At the HSE06 level, a F_O center in non-crystalline HfO (atomic ratio Hf:O = 33.3:66.7) (⟨…⟩ over sites) (remark: this method failed its lab check; a learned potential made the glass; the carrier often lies away from the defect) shows a donor level (0/+1) above Ev of 4.89 eV and a donor level (0/+1) below Ec of 0.73 eV.